Calculated properties

| Formula | System | Functional | Remark | Harmonic vibrational frequency [1/cm] |
|---|---|---|---|---|
| α-cristobalite SiO2(101) with 4.9 single silanols per nm² | loss peak (mostly the O-H stretch of weakly hydrogen-bonded OH bonded to Si) in the infrared difference spectrum (after less before, reacting groups only, field normal to the surface, 20 cm-1 line width) of the step O-SiMe3* + SiH(NMe2)3 → O-SiH(NMe2)2* + SiMe3(NMe2) (earlier: SiMe3(NMe2) binds at O-H and loses NMe2 as HNMe2), 1.6 nm² cell | r2SCAN+rVV10 | such values missed their lab check in r2SCAN+rVV10; the product may have lower forms | 3695 |